PBEsol+SOC gives trigonal SrIn2H2 [P-3m1] a theoretical band gap of 0.00 eV.
GAM predicts that trigonal La3SeS2 [P-3m1] has a volume of 27.8 Å³/atom.
MACE-MPA-0 (machine-learned potential) gives rhombohedral ordered Cd0.4Hg0.2Zn0.4S [R3m] (remark: without LO-TO splitting) a highest zone-center phonon of 304 cm-1.
hybrid DFT (HSE06) gives orthorhombic MgRuSn [Pmmm] (in the MgRuGa lattice) (remark: without LO-TO splitting) a highest zone-center phonon of 375 cm-1.